## W diffusion along the Σ3 (112)[1-10] symmetric tilt grain boundary in fcc Ir
DFT-r2SCAN results
remark: this method missed its lab check
migration energy of the W–vacancy pair on Ir sites along [1-10]: 2.07 eV
migration energy of the W–vacancy pair on Ir sites along [11-1]: 2.21 eV